Simulation summary

crystal	space group	functional	computed E_gap [eV]
Co1 In1 Sn4	P4/mmm	HSE06	0.00
Sn3GeSe8	C2	HSE06	2.10